{"compound": "OH-terminated a-Al2O3, reconstructed, then dosed with HCl at 0.9 nm⁻²", "system": "recoil ejection of AlCl from the surface, kick along the outward normal to the group fragment of 1 Al and 1 Cl as a whole, which has 4 Al-O bonds to the surface and whose Al lies 2.50 Å below the highest atom, 1.11 nm² cell at 0 K", "method": "r²SCAN", "remark": "a learned potential made the glass", "mean d_Al-O to the surface prior to the kick [angstrom]": 1.92, "initial Al-Cl bond length within the group [angstrom]": 2.18, "initial net Bader charge of the group [e]": 1.65, "initial Bader charge of the Al recoil atom [e]": 2.49, "average QTAIM charge of the O atoms directly bonded to it before the impulse [e]": -1.65}